Calculated properties

| compound | case | method | remark | Arrhenius activation energy for reaction from the adsorbed state (250 °C) [eV] | log10 of the surface reaction rate constant relative to the adsorbed state, k in s⁻¹, T = 250 °C | log10 of the reverse rate constant in s⁻¹ at 250 °C | base-10 logarithm of the per-site forward rate in s⁻¹ at 250 °C, assuming no reverse reaction |
|---|---|---|---|---|---|---|---|
| methyl-terminated amorphous SiO2 with residual OH (2.8 Si-CH3 and 1.4 OH per nm²), a model of SiOCH | reaction O-H* + Ru(EtCp)2 → O-Ru(EtCp)* + EtCpH (Ru(EtCp)2 = bis(ethylcyclopentadienyl)ruthenium), lateral cell area 1.45 nm², under 10 Pa of gas | transition-state theory on HSE06-D3(BJ)//r2SCAN+rVV10 | r2SCAN+rVV10 missed its lab check on sticking probabilities; a higher saddle may lie on the way; one patch of a glass that a learned potential made; the slab may have a lower form | 2.08 | -7.8 | 6.9 | -12.6 |